First-principles data

H-covered Ge(111), neutral Te atom on Ge's site, 1.25 nm² cell / rev-vdW-DF2//r2SCAN+rVV10 (remark: r2SCAN+rVV10 missed its lab check; includes a rearrangement of the surface) / E_seg, L8 → L2 (negative if favorable) -0.96 eV / segregation energy from layer 8 to layer 3, negative if favorable -0.89 eV